Calculated properties

Calculations on Ca and Ti on each other's sites in CaTi2O4 (Cmcm) (charge: 0) with r2SCAN+U yield an energy to exchange two nearby atoms of 1.89 eV.